DFT results

Within r2SCAN+rVV10, the reaction [C2H3O2]* + HfI4 → I* + [C2H3O2]HfI3 at a full inhibitor layer of acetic acid (bound by AcOH + OH* → C2H3O2* + H2O; 3.4 per nm²) on amorphous SiO2 with 4.1 OH per nm² (1.45 nm² cell) (remark: one patch of a glass that a learned potential made; the slab has a lower form) is found to have a reacting Hf–O bond distance at the saddle point of 2.41 Å, a reacting I–Si bond distance at the saddle point of 2.68 Å, a reacting Hf–I bond distance at the saddle point of 3.03 Å and a reacting O–Si bond distance at the saddle point of 2.18 Å.